Computed values

crystal & space group & case & theory & remark & result \\
\hline
Cr1 H2 O2 & Cmc2$_{1}$, #36 & 2D slab, 1-layer-thick film & r2SCAN+rVV10 & not the ground state & E$_{vac}$ − E$_{VBM}$ 2.88 eV \\
ordered Sn$_{0.5}$Ge$_{0.25}$Si$_{0.25}$ & P3m1, #156 & - & r2SCAN & - & enthalpy of formation 0.21 eV atom⁻¹ \\
As5 In6 Sb1 & P3m1, #156 & Cd replacing In (Cd$_\text{In}$) (site 2 of 6), with 16.7% cadmium & r2SCANh & doubtful & net spin magnetic moment per cell 0.250 μB; maximum spin magnetic moment on a single atom 0.122 μB \\
(010) Si4 Ti1 V1 surface & Amm2, #38 & film 7.0 angstroms in thickness & r2SCAN & - & WF 4.57 eV \\
Al1 Ga4 In2 O12 Sc1 & P1, #1 & - & MACE-MPA-0 (machine-learned potential) & doubtful: it relaxed to a cell whose proportions differ from the given one's by over 8% & bulk modulus B 130 GPa \\
Ba4 O12 Ru1 Sn2 Ti1 & I4/mmm, #139 & - & PBE & - & net magnetic moment μ 0.11 μB per atom \\
N3 Sc2 Y1 & Immm, #71 & - & PET-OMat-S (machine-learned potential) & - & volume 12.6 Å³/atom \\
(100) As2 Ga3 P1 surface & I$\bar{4}$m2, #119 & film 7.9 angstroms in thickness & PBEsol & - & E$_{vac}$ − E$_{CBM}$ 4.11 eV \\
(010) ordered Sn$_{0.5}$Si$_{0.5}$O$_{2}$ surface & Cmmm, #65 & film 13.0 angstroms in thickness & PBEsol & - & E$_{vac}$ − E$_{CBM}$ 5.98 eV \\
ordered GaTe$_{0.5}$Se$_{0.5}$ & P6$_{3}$mc, #186 & 2D slab, 1-layer-thick film & PBE+D3(BJ) & - & enthalpy of formation -0.35 eV atom⁻¹ \\
(11$\bar{2}$0) C2 Nb1 Sc1 surface & R$\bar{3}$m, #166 & film 4.8 angstroms in thickness & rev-vdW-DF2 & - & WF 4.03 eV \\
Al2 Nb1 O8 Ta1 & Cmmm, #65 & - & PBE & doubtful: it includes the strain energy of another functional's geometry & AlNbO$_{4}$–AlTaO$_{4}$ mixing energy (Cmmm endmembers as reference) 0.012 meV atom⁻¹ \\